First-principles data

r2SCAN+rVV10 run on (110)-oriented In2BiAs surface (I-42d), In termination above BiAs finished: Δz of surface In (positive away from the slab center) = -0.66 angstrom
r2SCAN+U run on (100)-oriented Ba2W3O10 surface (C2/m), a half layer of O termination above O finished: Δz of surface O (positive away from the slab center) = 0.01 angstrom
DFT-r2SCAN run on (100)-oriented Ru5Si3 surface (Pbam), a half layer of RuSi termination above Si finished: Δz of surface Si (positive away from the slab center) = -0.33 angstrom, Δz of surface Ru (positive away from the slab center) = -0.44 angstrom
DFT-r2SCAN run on Sr3V2H2O5 (Immm), (103) surface, ending in half a plane of O over Sr finished: Δz of surface O (positive away from the slab center) = -0.29 angstrom
DFT-r2SCAN run on Sc2AuGa2 (P4/mbm), (201) surface, ending in Ga over Sc finished: Δz of surface Ga (positive away from the slab center) = 0.04 angstrom
r2SCAN+rVV10 run on (100)-oriented ordered In0.75Al0.25As surface (P-43m), a half layer of In termination above 2 As finished: Δz of surface In (positive away from the slab center) = -1.20 angstrom
r2SCAN+rVV10 run on Ba2BiAlS5 (Pnma), (100) surface, ending in S over Bi finished: Δz of surface S (positive away from the slab center) = -0.23 angstrom
DFT-r2SCAN run on (110)-oriented CaTiGeO5 surface (C2/c), O termination above CaGeO finished: Δz of surface O (positive away from the slab center) = -0.39 angstrom
DFT-r2SCAN run on (112)-oriented Y2Cu3Ga4Al surface (P-4m2), CuGa termination above Y2CuGa2Al finished: Δz of surface Ga (positive away from the slab center) = -0.06 angstrom, Δz of surface Cu (positive away from the slab center) = -0.23 angstrom
r2SCAN+rVV10 run on Mg2HgZn2Se5 (I-4m2), (001) surface, ending in half a plane of Hg over Se finished: Δz of surface Hg (positive away from the slab center) = -1.25 angstrom
r2SCAN+rVV10 run on (001)-oriented BaLaAgSe2S surface (Cmcm), a half layer of BaAgS termination above Se finished: Δz of surface Ba (positive away from the slab center) = -0.52 angstrom, Δz of surface S (positive away from the slab center) = 0.05 angstrom, Δz of surface Ag (positive away from the slab center) = -0.15 angstrom
DFT-r2SCAN run on (001)-oriented orthorhombic LaScO3 surface (Pnma), 2 O termination above O finished: Δz of surface O (positive away from the slab center) = -0.32 angstrom
DFT-r2SCAN run on (001)-oriented Ba5In2Bi surface (I4/mcm), a half layer of Bi termination above 2 Ba finished: Δz of surface Bi (positive away from the slab center) = -0.64 angstrom
DFT-r2SCAN run on (10-11)-oriented Zr2V3Ru surface (P6_3/mmc), a half layer of Ru termination above ZrV finished: Δz of surface Ru (positive away from the slab center) = -0.33 angstrom
DFT-r2SCAN run on (001)-oriented famatinite Cu3SbS4 surface (I-42m), a half layer of Cu termination above 2 S finished: Δz of surface Cu (positive away from the slab center) = -1.07 angstrom
DFT-r2SCAN run on Sr4Sn3O10 (I4/mmm), (100) surface, ending in Sr4Sn3O10 over Sr4Sn3O10 finished: Δz of surface Sn (positive away from the slab center) = -0.04 angstrom, Δz of surface Sr (positive away from the slab center) = -0.25 angstrom
DFT-r2SCAN run on (010)-oriented RbCuUS3 surface (Cmcm), Rb termination above 2 S finished: Δz of surface Rb (positive away from the slab center) = -0.36 angstrom
r2SCAN+rVV10 run on (001)-oriented Ba2GeSe2S2 surface (P2_1/m), Ba termination above S finished: Δz of surface Ba (positive away from the slab center) = -0.36 angstrom
DFT-r2SCAN run on (101)-oriented Ti2Si surface (I4/mcm), Ti termination above Si finished: Δz of surface Ti (positive away from the slab center) = -0.15 angstrom
DFT-r2SCAN run on (013)-oriented TaRh2 surface (Pnma), TaRh2 termination above TaRh2 finished: Δz of surface Ta (positive away from the slab center) = -0.16 angstrom
DFT-r2SCAN run on SrAgSeF (P4/nmm), (101) surface, ending in Sr over AgF finished: Δz of surface Sr (positive away from the slab center) = -0.28 angstrom
r2SCAN+rVV10 run on (010)-oriented AgCdGaTe3 surface (Cm), AgCdGaTe3 termination above AgCdGaTe3 finished: Δz of surface Ga (positive away from the slab center) = -0.62 angstrom, Δz of surface Cd (positive away from the slab center) = -0.62 angstrom, Δz of surface Ag (positive away from the slab center) = -0.65 angstrom
DFT-r2SCAN run on (001)-oriented Sr3Cu2Sc2O5S2 surface (I4/mmm), a half layer of Cu termination above S finished: Δz of surface Cu (positive away from the slab center) = -0.53 angstrom
DFT-r2SCAN run on (010)-oriented LaPdAl4 surface (Cmcm), a half layer of Al termination above Al finished: Δz of surface Al (positive away from the slab center) = -0.39 angstrom